compound & symmetry & case & theory & remark & substitution energy [eV] \\
\hline
2H-TaS2 & P63/mmc, #194 & Pb_Ta, 1 out of 8 & LDA & doubtful: it includes the strain energy of another functional's geometry & 5.39 \\
YWN2 & Pnma & C substituting for N (next to 3 W and 3 Y), 1 in 16 & r²SCAN+D3(BJ)-ATM & - & 1.97 \\